Calculated properties

crystal & space group & functional & remark & enthalpy of mixing ΔH$_{mix}$ from the P$\bar{6}$m2 end members Au$_2$CuSn$_3$ and Au$_2$AgSn$_3$ [meV/atom] \\
\hline
Au4CuAgSn6 & P3m1 & RPBE & doubtful: it includes the strain energy of another functional's geometry & 0.716 \\